DFT results

- single Ni atom on free-standing monolayer 1H-MoSe$_2$ with a single Mo vacancy, at the transition state for passing through: r2SCAN+rVV10 E$_{def}$(sheet) 0.12 eV
- Fe adatom on a free-standing InSe monolayer containing a single top-layer Se vacancy, at the transition state for passing through: r2SCAN+rVV10 E$_{def}$(sheet) 1.07 eV